Simulation summary

When a neutral vacancy on the gallium sublattice (V(Ga)) in BGaP2 [R3m] (calculated in a cell of 28 atoms) is calculated with GGA-PBEsol (remark: doubtful), the net magnetic moment of the simulation cell (spin only) is 0.217 μB and the maximum site-projected spin moment is 0.019 μB.